{"formula": "hexagonal GaZnLa", "sg": "P6₃mc, #186", "xc": "PBEsol", "net magnetization [μB per atom]": 0.00}
{"formula": "trigonal Tl₂Zr₂C", "sg": "P3̄m1, #164", "xc": "r2SCAN", "net magnetization [μB per atom]": 0.00}
{"formula": "tetragonal Ni₂LaB₂C", "sg": "I4/mmm, #139", "xc": "r2SCAN", "density [g/cc]": 6.90, "decomposition energy (negative if stable) [meV/atom]": 3, "atomization energy per atom [eV/atom]": 6.01, "total DOS at the Fermi energy [per eV per atom]": 0.36}
{"formula": "Ca2YPd", "sg": "Pnma", "xc": "r2SCAN", "net magnetization [μB per atom]": 0.12}
{"formula": "tetragonal YCaOF₃", "sg": "P4/nmm, #129", "xc": "r2SCAN", "r2SCAN electronic dielectric constant": 2.69}
{"formula": "BaSnI", "sg": "P-3m1", "xc": "r2SCAN+rVV10", "formation energy from the elements [eV/atom]": -1.33}
{"formula": "orthorhombic AlPt₂Ba₂", "sg": "Immm, #71", "xc": "PBE", "calculated band-gap energy [eV]": 0.00}
{"formula": "tetragonal SnYI", "sg": "P4/nmm, #129", "xc": "r2SCAN+rVV10", "volume per atom [Å^3/atom]": 29.2}
{"formula": "monoclinic ScOF", "xc": "r2SCAN+rVV10", "calculated minimum direct energy gap [eV]": 5.17}
{"formula": "tetragonal Pd₆P", "sg": "I4/mmm, #139", "case": "(103) slab", "xc": "r2SCAN", "work function Φ [eV]": 4.77}
{"formula": "beryllium-doped GaAs with a dopant concentration of 10^19.49 cm⁻³, annealed at 475 °C after growth at 1000 °C, an anion share of 0.5 and a hydrogen partial pressure of 10^−1 bar", "xc": "Our DFT code (r2SCAN)", "log10 of the hole concentration in cm⁻³": 19.49, "log₁₀ of the charge carried by compensating defects in e per cm³": 14.17, "decimal logarithm of the solubility in atoms per cubic centimetre": 20.77, "supersaturation expressed as a chemical potential difference [eV]": -0.769}
{"formula": "triclinic Nb₂K₂Rb₆O₉", "sg": "P1̄, #2", "xc": "LDA", "formation energy from the elements [eV/atom]": -2.21}
{"formula": "tetragonal Cu₂LiP₂", "sg": "I4/mmm, #139", "case": "(101) slab", "xc": "r2SCAN+rVV10", "surface energy [J m⁻²]": 0.87}
{"formula": "CsCdScTe3", "sg": "Cmcm", "xc": "r2SCAN+rVV10", "formation energy from the elements [eV/atom]": -1.17}
{"formula": "trigonal MgBaSbH", "sg": "P3m1, #156", "case": "(011̄2) slab", "xc": "r2SCAN+rVV10", "surface energy [J m⁻²]": 0.73}
{"formula": "Y3ThP4", "sg": "C2/m", "xc": "r2SCAN", "density [g/cc]": 5.49, "decomposition energy (negative if stable) [meV/atom]": 2, "atomization energy per atom [eV/atom]": 5.83, "total DOS at the Fermi energy [per eV per atom]": 0.22}
{"formula": "SiO₂(0.5 nm)/HfO₂(2.83 nm)/HfN structure whose capping plane includes 1 Al and whose O plane includes 2 C and 1 N atoms", "xc": "PBEsol interface line-up with HSE06 oxide band edges", "effective WF [eV]": 4.61}
{"formula": "SrLaSb", "sg": "I4/mmm", "xc": "r2SCAN", "formation energy from the elements [eV/atom]": -1.07}
{"formula": "rhombohedral AuCsF₆", "sg": "R3̄, #148", "xc": "DD-r2SCANH with spin-orbit coupling", "bandgap difference (lowest direct − fundamental, DD-r2SCANH) [eV]": 0.09}
{"formula": "tetragonal Ni₄Th₅B₅C₅", "sg": "P4/n, #85", "case": "nonmagnetic calculation", "xc": "r2SCAN", "volume per atom [Å^3/atom]": 13.8}
{"formula": "Ti2Nb3Ge3", "sg": "Cmcm", "xc": "r2SCAN", "net magnetization [μB per atom]": 0.00}
{"formula": "LiLaSiSe4", "sg": "Ama2", "xc": "r2SCAN+rVV10", "density [g/cc]": 4.67, "decomposition energy (negative if stable) [meV/atom]": -7, "atomization energy per atom [eV/atom]": 4.48}
{"formula": "tetragonal Sn₃La₇C₂", "sg": "I4/mmm, #139", "xc": "r2SCAN", "density [g/cc]": 6.19, "decomposition energy (negative if stable) [meV/atom]": 10, "atomization energy per atom [eV/atom]": 5.04, "total DOS at the Fermi energy [per eV per atom]": 0.51}
{"formula": "cubic IrNiY₂", "sg": "Fm3̄m, #225", "xc": "r2SCAN", "volume per atom [Å^3/atom]": 19.6}
{"formula": "Ta3Si", "sg": "P42/n", "measured": "formation enthalpy = -36.9 kcal/mol (298 K)", "xc": "r2SCAN", "formation energy from the elements [eV/atom]": -0.48}
{"formula": "Rh2ZrTe4", "sg": "C2/m", "xc": "r2SCAN+rVV10", "net magnetization [μB per atom]": 0.00}
{"formula": "tetragonal Cu₂GdSi₂", "sg": "I4/mmm, #139", "xc": "r2SCAN", "net magnetization [μB per atom]": 0.00}
{"formula": "monoclinic BeNi₅", "sg": "P2/m, #10", "xc": "r2SCAN", "formation energy from the elements [eV/atom]": -0.11}
{"formula": "tetragonal Ir₂CsAs₂", "sg": "I4/mmm, #139", "xc": "r2SCAN+rVV10", "density [g/cc]": 9.41, "atomization energy per atom [eV/atom]": 4.97, "total DOS at the Fermi energy [per eV per atom]": 0.25}
{"formula": "monoclinic InYK₂O₄", "sg": "P2/m, #10", "xc": "r2SCAN", "net magnetization [μB per atom]": 0.00}
{"formula": "cubic Ag₄Ca₇Si₄", "sg": "P4̄3m, #215", "xc": "r2SCAN", "formation energy from the elements [eV/atom]": -0.33}
{"formula": "4H-SiC, doped with 10^17.2 cm⁻³ Al, grown at 1400 °C with anion share 1 and 10^−1 bar of hydrogen, annealed at 1200 °C", "xc": "VASP (PBEsol with hybrid band edges)", "remark": "hydrogen from H2 or its compound with the anion, whichever gives it the lower chemical potential; in holes, at the solubility limit", "log10 of the doping limit in cm⁻³": 16.64}